DFT results

According to LAK, SnF2(111) surface [Fm-3m, No. 225] (13.4 Å slab) has an electron affinity χ of 1.84 eV. At the PBE+D3(BJ) level, a two-dimensional (2D) nanosheet of tetragonal BiOI (1-layer-thick film) shows an electron affinity χ of 4.66 eV. According to PBE, a (100)-oriented film of MgZnF4 (film thickness ca. 13 Å, Miller indices {110} in the underlying tetragonal lattice, Br substitution at the outermost F positions) has an electron affinity χ of 5.36 eV. According to r2SCAN, In5P4As(100) surface [Imm2, No. 44] (8.5 Å slab) has an electron affinity χ of 3.96 eV. According to HSE06@PBE, a two-dimensional (2D) nanosheet of InGaSSe [P3m1, No. 156] (2 layers thick) (remark: doubtful) has an electron affinity χ of 4.73 eV. In the lab, TiO2 (rutile, P42/mnm) shows an electron affinity of 4 eV (single crystal, vacuum-reduced n-type, derived using Au work function 4.9 eV, Au Schottky barrier height). At the PBEsol level, the (001) surface of rutile TiO2 [P42/mnm] (8.9 Å film) shows an electron affinity χ of 3.97 eV. Measurements on AgCl (Fm-3m) find an electron affinity of 3 eV. At the HSE06@PBE level, rock-salt AgCl(110) surface (21.2 Å slab) shows an electron affinity χ of 4.20 eV. According to PBEsol+D3(BJ), HP3-SiS2(110) surface (8.0 Å slab) has an electron affinity χ of 4.43 eV. When CdTe (F-43m) is measured, the electron affinity is 4.28 eV (p-type). At the optB88-vdW level, the (11-20) surface of wurtzite CdTe [P63mc] (6.9 Å film) shows an electron affinity χ of 3.82 eV. According to r²SCAN+D3(BJ)-ATM, a sheet of TiPBr [P3m1] (3 layers) (remark: doubtful) has an electron affinity χ of 4.14 eV. At the HSE06@PBE level, the (0001) surface of SiSn [P63/mmc] (20.7 Å film, hydrogen-capped) shows an electron affinity χ of 3.80 eV. At the r2SCAN level, Na5LiC6(010) surface [Imm2, No. 44] (6.1 Å slab) shows an electron affinity χ of 0.94 eV.